CuMnInSe3 in Cm by r²SCAN+rVV10 → dE_g/dP 59.0 meV/GPa, calculated change in band gap per unit volumetric strain -3.57 eV, calculated change in the smallest direct energy gap per unit volumetric strain -3.57 eV, log-log slope of magnetic moment versus volume 0.17, inverse volume compressibility 60.6 GPa
CH6F6N3P in R-3m by r²SCAN+rVV10 shifted to the HSE06 gap → zero-frequency electronic refractive index 1.48, electronic dielectric constant 2.18, optical constant n at 589 nm 1.49, static electronic birefringence 0.118, birefringence at 589 nm 0.125, Abbe's number 73
K2U3O8(SeO3)2 in P-1 by DFT-r2SCAN → Vzz at the K nucleus -0.36 ×10²¹ V/m², η of the EFG at K 0.49, modulus of the potassium nuclear quadrupole coupling e²Qq/h 0.527 MHz, K NQR frequency ν_NQR (highest line) 0.274 MHz, Vzz at the Se nucleus -35.4 ×10²¹ V/m², η of the EFG at Se 0.12
Pd4Pt5Ag2 in C2/m by DFT-r2SCAN → density of states at the Fermi energy 1.13 per eV per atom
molybdenum in Im-3m by DFT-r2SCAN → incompressibility 274 GPa [experiment: bulk modulus 264 GPa (bcc)]
Cs2Li2CoO4 in P-1 by r²SCAN+U → E_above_hull 3 meV per atom, crystallographic density Dx 4.49 g cm⁻³
Sc3TaO7 in C2221 by DFT-HSE06 → calculated lowest direct bandgap 5.21 eV, calculated band gap including spin-orbit coupling 5.07 eV, calculated smallest direct gap including spin–orbit coupling (SOC) 5.19 eV
Sc5CoRu4 in P4/mmm by DFT-r2SCAN → incompressibility 139 GPa
LaAsP in P21/c by DFT-HSE06 → calculated electronic band gap 0.33 eV
RbBaPaSe4 in I4mm by r²SCAN+rVV10 → electron DOS mass mde 9.7 m_0, Nc at 300 K 7.5e+20 per cm³, ΔE to next CB 0.00 eV, effective hole mass 0.75 m_0, hole density-of-states effective mass 1.2 m_0, effective DOS Nv (T = 300 K) 3.4e+19 per cm³
alpha-SnF2 in C2/c by r²SCAN + SOC → spin-splitting energy ΔE (VB) 0.00 meV, coefficient α of the SOC-induced valence-band spin splitting 0.00 eV Å, spin-orbit-induced spin splitting in the conduction band 0.00 meV, conduction-band spin-splitting coefficient α 0.00 eV Å
RbAgCeBr6 in P-31c by r²SCAN+rVV10 → mean Rb Bader volume 29.4 Å3, mean Ag Bader volume 19.7 Å3, mean Ce Bader volume 18.9 Å3, mean Br Bader volume 41.1 Å3
LiV4Ru5 in P4/mmm by DFT-r2SCAN → L* 84, CIELAB a* -1, CIELAB b* 0.00, CIE 1976 a,b chroma 1
PdV2Se2S4 in C2/m by r²SCAN+rVV10 → incompressibility 45 GPa
Y3CoIn in P-1 by DFT-r2SCAN → largest sphere-integrated spin magnetic moment 1.30 Bohr magnetons
BaMg2(AsO4)2 in R-3 by DFT-r2SCAN → shear modulus 47.3 GPa, elastic modulus (E) 114 GPa, Poisson's coefficient ν 0.21, crystallographic density Dx 4.55 g cm⁻³, inverse volume compressibility 52.5 GPa, AU 1.5